We ran rev-vdW-DF2//r²SCAN+rVV10 on the reaction O-H* + MoCl5 → O-MoCl4* + HCl at a full inhibitor layer of benzotriazole (bound by benzotriazole + OH* → C6H4N3* + H2O; 2.1 per nm²) on amorphous SiO2 with 4.1 OH per 100 Å² of surface (1.45 nm² of surface per supercell) (remark: not checked against measurements; one patch of a glass that a learned potential made; the slab has a lower form) and found that its transition-state energy relative to the separated reactants is 0.13 eV, its Ea from the adsorbed state is 0.91 eV, its change in transition-state energy on inhibition, inhibited minus uninhibited, most favourable site on each surface is 0.44 eV, its reaction energy from the separated reactants to the adsorbed products is -0.05 eV and its reaction energy to the fully separated products, referenced to the separated reactants is -0.08 eV. We ran PBE0-D3(BJ)//ωB97X-D3(BJ) on the gas-phase dissociative ionization e⁻ + MnCp → Mn⁺ + Cp + 2 e⁻ (remark: not checked against measurements) and found that its 0 K thermochemical threshold energy is 9.72 eV. When Hf on Ga's site in zinc-blende GaAs (F-43m) (charge +1) is calculated with PBEsol (partly with r²SCAN force constants) + T-matrix (remark: not checked against measurements; the defect's scattering is probably a little low; a weak resonance can come from the cell's size; from a small supercell, whose images affect the defect strongly), the resonance frequency for phonon scattering is 1.5 THz. When La on Zr's site in monoclinic ZrO2 (P21/c) (charge +1, spin 1, about C1 symmetry, nucleus: Zr with 7 O at 2.05 to 2.21 Å, 2.05 Å from the atom with the most spin) is calculated with r²SCAN on HSE06 geometries (remark: a lower, rearranged state exists; the isotropic part is numerically unsure by about 3 MHz; the isotropic part lacks core polarization; in a test radical the isotropic part was over 25% off the all-electron value), the ⁹¹Zr Fermi contact term A_iso is 6.55 MHz. We ran r2SCAN on H interstitial close to the Si(110)/SiO2 interface (0.0 Å into the Si from interface 2, bonded to 1 O at charge +1, bonded to 1 Si at charge -1, Fermi level at the VBM of Si, against H2 molecules) (remark: one site in one model; not checked against measurements) and found that its E_form(q = 0) is 1.36 eV and its E_form(q = -1) is 1.71 eV. When MoO(OH)Cl* → MoO(OH)* + Cl* on the Mo/N-terminated β-Mo2N(001) surface is calculated with r²SCAN+rVV10//rev-vdW-DF2 (remark: this method puts whole depositions too far uphill), the reaction energy with each species adsorbed separately is -0.23 eV. We ran r²SCAN with semicore states on an O atom (bonded to 1 Ga and 3 Zn at 1.87 to 2.17 Å) in amorphous Ga-Zn oxide (Ga:Zn = 1:2) (defect-free, quenched sample 1) (remark: such values missed their lab check; a learned potential made the glass) and found that its ¹⁷O quadrupolar coupling constant C_Q is 2.05 MHz. We ran PBEsol on rescaled r²SCAN geometries (VASP) on Se on Al's site at the coherent twin boundary on (111) in Al (Fm-3m) (relative to its site in the bulk) (remark: not checked against measurements; the reference site may not be converged; a lower structure may be missing) and found that its relative energy of the site with local hexagonal stacking at a distance of 0.0 Å from the middle of the fault is -0.075 eV and its E_seg (cubic stacking, 2.3 Å from the fault midplane) is -0.071 eV. We ran LAK on r²SCAN geometries on a Zn atom (bonded to 3 O; to 4 O without the defect; 2.55 Å from the defect) at an O vacancy holding two H (charge +2; as one H on metal and a hydroxyl; the missing O was bonded to 2 Ga and 1 Zn; nearest metals Ga at 1.8 Å, Ga at 1.9 Å, Zn at 2.5 Å, Zn at 3.9 Å and Ga at 3.9 Å) in InGaZnO4 in the amorphous state (remark: such values missed their lab check; a learned potential made the glass) and found that its ⁶⁷Zn quadrupolar coupling constant C_Q is -50.9 MHz. When a free-standing 0.2 nm thick (110) film of CoAl (Pm-3m) (1 atomic layer, 300 K, current along [001]) is calculated with r²SCAN on rescaled PBEsol geometries (remark: not checked against measurements), the width-normalized ballistic conductance is 2.55 G₀/nm, the ballistic Landauer conductance per cross-sectional area G/A is 0.989 ×10¹⁵ S/m², the ballistic conductance per area normalized to the bulk value is 2.38, the bulk-normalized conductivity (CRTA, same τ as bulk) is 3.89 and the majority-spin ballistic conductance fraction G_maj/(G_maj + G_min) is 74 %. When wurtzite-structure ZnO ((0001) film, -3% biaxial strain, homogeneous polarization switching via the h-BN-like structure) is calculated with r2SCAN (remark: not checked against measurements), the ΔEsw (switching barrier) is 450.0 meV per formula unit. We ran RPBE on r²SCAN geometries on Al impurity in hexagonal zirconium (P63/mmc) (remark: the same calculation in r2SCAN missed its lab check on differences between solutes) and found that its equilibrium Ea for diffusion via vacancies, from the ground-state site is 3.08 eV. When the gas-phase reaction Ir(acac)3 + HF → IrF(acac)2 + Hacac (acac: acetylacetonato) is calculated with PBE0-D3(BJ), the magnitude of the imaginary frequency at the transition state is 183 cm-1, the F-H distance of the breaking bond at the TS is 0.988 Å, the Ir-O distance of the breaking bond at the TS is 2.753 Å, the length of the incipient O-H bond at the first-order saddle point is 1.385 Å and the length of the incipient Ir-F bond at the first-order saddle point is 2.540 Å. When the reaction Ni(tmeda)Cl* → NiCl* + tmeda* on Ni/Si-terminated NiSi(111) (tmeda: tetramethylethylenediamine) is calculated with harmonic transition-state theory on r²SCAN+rVV10//rev-vdW-DF2 (remark: the same calculation in rev-vdW-DF2 missed its lab check on barriers), the 200 °C forward rate constant, log10(k/s⁻¹) is 7.2, the 300 °C forward rate constant, log10(k/s⁻¹) is 8.4, the 400 °C forward rate constant, log10(k/s⁻¹) is 9.2 and the log10 of the backward rate constant in site⁻¹ s⁻¹ at 300 °C and unit coverages is 6.6. We ran ωB97X-D3(BJ) on gaseous WOCl4 (name: tetrachlorooxotungsten) and found that its Hirshfeld charge of the tungsten atom is 0.69 e, its Hirshfeld charge of the oxygen atom is -0.22 e and its q_Hirshfeld per Cl atom is -0.12 e. We ran harmonic transition-state theory on rev-vdW-DF2 on splitting of chemisorbed HCl into chlorine and hydrogen adatoms on Ir(111) pre-covered by chlorine at 6.8 atoms/nm² (slab area 1.03 × 10⁻¹⁴ cm² per cell) (remark: this method missed its lab check on clean surfaces' barriers; any barrier to entering the layer is left out) and found that its log10 of the reactive sticking coefficient at 300 °C, neglecting site blocking by the layer is -0.3. We ran HSE06-D3//r²SCAN+rVV10 on tBuCOOH adsorbed on β-Si3N4(0001) with 6.0 F and 6.0 NH per nm² (intact molecule, surface coverage 0.67 nm^-2) (remark: not checked against measurements) and found that its adsorption energy (negative if bound) is -0.78 eV. We ran rev-vdW-DF2//r²SCAN+rVV10 on the reaction N-H* + Ge2H6 → N-GeH3* + GeH4 on amorphous Si2N2O with 1.7 NH2, 3.4 OH and 3.4 NH per nm² (1.18 nm² cell) (remark: r2SCAN+rVV10 missed its lab check on barriers; a higher saddle may lie on the way; an approximate top, which may be no true saddle; its edge-sharing tetrahedra may be unusually reactive; one patch of a glass that a learned potential made; the slab has a lower form) and found that its Ea from the adsorbed state is 1.63 eV and its transition-state energy relative to the separated reactants is 1.22 eV. We ran ωB97X-D3(BJ) on the gas-phase reaction Al(CH3CH(CH3)O)(CH3)2 + Si(OCH3)(OSiH3)3 → Al(CH3O)(CH3)2 + Si(OSiH3)3(OCH(CH3)2) (second reactant: a molecular model of a methoxy group; surface modeled: silica) and found that its r_Al–O (new bond in product 1) is 1.70 Å, its Mayer bond order (MBO) of the newly formed Al–O bond in the first product is 1.14, its Hirshfeld charge q(Al) in the first product is 0.62 e, its Si-O bond length in the second product (bond formed by the reaction) is 1.62 Å, its Mayer bond order (MBO) of the newly formed Si–O bond in the second product is 1.22 and its net charge on the second product's reaction-site silicon from Hirshfeld population analysis is 0.60 e. When the CCCHO* fragmentation step giving HCO* + C2* on an Mo(110) slab is calculated with RPBE//rev-vdW-DF2, the activation energy from the adsorbed reactant is 0.94 eV. When the gas-phase dissociation Rh(thd)(CO)2⁻ → Rh(CO)2⁻ + thd (thd: 2,2,6,6-tetramethyl-3,5-heptanedionato) is calculated with ωB97M-V//ωB97X-D3(BJ) (remark: not checked against measurements), the fragmentation energy at 0 K is 3.00 eV. When the gas-phase reaction SnH3(OEt) → SnH3(OH) + C2H4 is calculated with PBE0-D3(BJ) (remark: not checked against measurements), the ΔrH(298 K) is 67.3 kJ mol⁻¹ and the ΔS(298 K, 1 bar) for the reaction is 157 J/(mol K). We ran r²SCAN+rVV10 on the band of the C-C stretch of CH3 bonded to C (mixed with the wag of CH2 bonded to C and Si; one mode per cell) at the reacting site after the step Si-H* + Si(nPr)Cl3 → Si-Si(nPr)Cl2* + HCl on Si(100)-(2×1), with one H on each dimer atom (1.2 nm² cell) (remark: the product may have lower forms) and found that its average length of the bonds undergoing the stretching vibration is 1.524 Å, its Cartesian spring constant between the bonded atoms along the internuclear axis is 18.2 eV/Å² and its portion of the band attributable to the stated motion is 53 %. We ran rev-vdW-DF2 on pseudomorphic Ir on Pd(100) (remark: the same calculation in r2SCAN+rVV10 missed its lab check on wetting) and found that its ΔEf (ML 1) per atom vs. unstrained bulk metal, negative for wetting is 0.89 eV, its energy cost per atom of growing monolayer 2 from strain-free bulk metal is -0.16 eV, its energy cost per atom of growing monolayer 3 from strain-free bulk metal is 0.02 eV, its excess surface energy of the monolayer-covered substrate over the bare substrate, bulk-metal reference is 1.85 J/m2, its Eb per atom at 1 ML vs. free atoms (positive = bound) is 6.82 eV and its energy per film atom to move the first monolayer from on top of the substrate to just below its top layer is -0.57 eV.